With r²SCAN on HSE06 geometries, we obtain for a nearest-neighbor Nb(Hf)–N(i) pair in monoclinic HfO2 (space group P2_1/c) (charge +1, spin 1/2, about C1 symmetry, nucleus: O with 1 Nb at 1.98 Å and 2 Hf at 2.10 to 2.14 Å, 2.9 Å from the atom with the most spin) (remark: this charge is never the stable one; the sign means little, as η is near 1) an e²qQ/h for ¹⁷O of -2.14 MHz.